crystal; symmetry; system; observed; theory; remark; result
rhombohedral Al₆GaSb₇; R3m; -; -; MACE-MPA-0+D3(BJ) (machine-learned potential); -; volume 29 Å³/atom
trigonal SnSi₄C₅; P3m1; -; -; MACE-MPA-0 (machine-learned potential); without LO-TO splitting; top optical phonon 829 cm-1
monoclinic Ni₃PtFe₄; C2/m; -; -; PET-OMat-S (machine-learned potential); -; "shear modulus (Hill average) 89.38 GPa; Young's modulus (Hill average) 228.4 GPa"
CaHgAs; P63/mmc; -; -; r²SCAN; doubtful; density of states within about 0.2 eV of the Fermi level 0.376 states/eV per atom
Cu4CdZnSn2S8; P-42m; +1% biaxial strain in the (001) plane; -; HSE06; -; calculated smallest direct gap 1.063 eV
rhombohedral Cd₆PbS₇; R3m; -; -; PBE; doubtful; hole mass (harmonic mean over directions) 1.896 m_e
tetragonal NiCuSrAs₂; I4̄m2; -3% [100] uniaxial strain; -; SevenNet-0 (machine-learned potential); -; volume 19 Å³/atom
BaMgOSe; Pm; -; -; HSE06; -; calculated band gap 2.9 eV
α-gallium trifluoride; -; -; band gap 9.6 eV (rhombohedral); GLLB-SC; -; calculated smallest direct gap 8.409 eV
Bi4S3Te3; R3m; +1% uniaxial strain along [1-100]; -; PET-MAD-S 1.6+D3(BJ) (machine-learned potential); -; "energy relative to the unstrained cell 0.541 meV/atom; uniaxial stress, positive in tension 0.580 GPa"
tetragonal PbZrBa₂O₆; P4/mmm; -; -; r²SCAN; -; energy of formation -2.8 eV/atom
orthorhombic Hf₂SeS; Imm2; -; -; PET-MAD-S 1.6 (machine-learned potential); -; lowest optical phonon at the zone centre (negative if imaginary) 110.0 cm⁻¹